Calculated properties

With r2SCAN+U, we obtain for Tl3CrO4 [Fmm2, No. 42] a largest local moment of 0.76 Bohr magnetons, a magnetization of 0.08 T, a magnitude of the spin polarisation of the Fermi-level density of states of 60 % and a ferromagnetic stabilization energy relative to the lowest competing magnetic order of 0.0 meV per magnetic atom.

Calculations on BaMgBeF6 [F-43m, No. 216] with DFT-r2SCAN yield a calculated electronic band gap of 8.57 eV.

Calculations on MnV2N3 [P-62m, No. 189] with DFT-r2SCAN yield an incompressibility of 265 GPa.

Calculations on Nd(OH)3·H2O [Pnma, No. 62] with DFT-PBEsol yield a formation energy per atom of -1.69 eV per atom.

Calculations on PtSnBr6 [R-3, No. 148] with rev-vdW-DF2 yield a V/N of 31.0 Å^3/atom.

Calculations on CaMg4ZnP4 [P3m1, No. 156] with DFT-r2SCAN yield a formation energy per atom of -0.90 eV per atom.

With DFT-r2SCAN, we obtain for NaRh4S8 [R3m, No. 160] a formation energy per atom of -0.54 eV per atom.

Calculations on SrCu2O3 [Cmmm, No. 65] (u: 9.9, double counting: following, kelvin: 600) with PBEsol+DMFT at 600 K with U = 9.9 eV, paramagnetic yield a largest long-lived local moment along one axis in paramagnetic DMFT of 0.8 Bohr magnetons and a maximum instantaneous local moment along a single axis (DMFT) of 0.93 Bohr magnetons.

Calculations on Hg7O6F2 [P-1] with r2SCAN+D4 yield a volumetric mass density of 10.03 g/cm3.

Calculations on BiCuSe2 [Pnma, No. 62] with r2SCAN+rVV10 yield a calculated electronic band gap of 0.52 eV.

Calculations on KFeMoO5 [Ima2, No. 46] with r2SCAN+U yield a formation energy per atom of -1.86 eV per atom.

Measurements on AsI3 (D0_5, trigonal, R-3) find a formation enthalpy of -58.2 kJ/mol (298 K). With r2SCAN+D4, we obtain for AsI3 (arsenic triiodide) [P-1, No. 2] a formation energy per atom of -0.18 eV per atom.

Calculations on Cs2CaSnPo4 [I-42m] with r2SCAN+rVV10 yield an incompressibility of 16 GPa.

With r2SCAN+rVV10, we obtain for Nb4SiTe4 [P4/mcc, No. 124] a V/N of 29.7 Å^3/atom.

With DFT-r2SCAN, we obtain for Tl2ScS2Cl [P21/m, No. 11] a net magnetic moment μ of 0.00 Bohr magnetons per atom.

With r2SCAN+U+rVV10, we obtain for Mn(BF4)F2 [P21, No. 4] (remark: the magnetic order is undecided) a net magnetic moment μ of 0.50 Bohr magnetons per atom.

Calculations on Na2Bi2Sc3F17 [P-1, No. 2] (spin-unpolarized) with r2SCAN+rVV10 yield a volumetric mass density of 4.34 g/cm3 and a cohesive energy of 4.96 eV per atom.

Calculations on Be15B2C7 [R3m, No. 160] with DFT-r2SCAN yield a V/N of 6.8 Å^3/atom.

Calculations on Fe4Cr2O9 [Cm, No. 8] with r2SCAN+U yield a formation energy per atom of -1.87 eV per atom.

With DFT-HSE06, we obtain for Ca2CdS3 [Immm, No. 71] a calculated minimum direct band gap of 3.45 eV.

With an optimally tuned hybrid (PBE-based, with a spin-orbit correction), we obtain for Li4PbO4 [Cmcm] a calculated optimally tuned hybrid-functional separation between the lowest direct gap and the fundamental gap of 0.00 eV.

With DFT-r2SCAN, we obtain for Rb2NaSnF6 [Fm-3m, No. 225] a volumetric mass density of 4.18 g/cm3 and a cohesive energy of 3.92 eV per atom.

Calculations on dolomite-type MgSn(BO3)2 with r2SCAN+rVV10 yield a net magnetic moment μ of 0.00 Bohr magnetons per atom.

With DFT-PBE, we obtain for Mn4Ni3Sb4 [P-43m, No. 215] a V/N of 18.2 Å^3/atom.

Calculations on Ca2H3Br [R-3m, No. 166] with r2SCAN+rVV10 yield a volumetric mass density of 2.91 g/cm3, a decomposition energy ΔEd (compound minus competing phases) of 141 meV per atom and a cohesive energy of 3.14 eV per atom.

Calculations on CsTi2ICl4 [C2/m, No. 12] with r2SCAN+U+rVV10 yield a decomposition energy ΔEd (compound minus competing phases) of 69 meV per atom.

Calculations on CaSc2F8 [C2/m] with DFT-HSE06 yield a calculated electronic band gap of 8.13 eV.

Calculations on GdVWO6 [P312, No. 149] with DFT-r2SCAN yield a net magnetic moment μ of 0.56 Bohr magnetons per atom.

Calculations on GdNbPt6 [Fm-3m] with DFT-r2SCAN (remark: the magnetic order is undecided) yield a largest local moment of 6.98 Bohr magnetons, a magnetization of 0.62 T, a magnitude of the spin polarisation of the Fermi-level density of states of 9 % and a ferromagnetic stabilization energy relative to the lowest competing magnetic order of 2 meV per magnetic atom.

Calculations on Rb2AuSb [Cmcm, No. 63] with DFT-PBE yield a V/N of 39.4 Å^3/atom.

With DFT-r2SCAN, we obtain for CeMoB4 [Cmmm] a volumetric mass density of 7.07 g/cm3, a cohesive energy of 6.34 eV per atom and a N(EF) of 0.616 per eV per atom.

With DFT-r2SCAN, we obtain for MnFe2IrO8 [Imm2, No. 44] (remark: the magnetic order is undecided) a largest local moment of 3.57 Bohr magnetons, a magnetization of 0.18 T, a magnitude of the spin polarisation of the Fermi-level density of states of 5 % and a ferromagnetic stabilization energy relative to the lowest competing magnetic order of -8 meV per magnetic atom.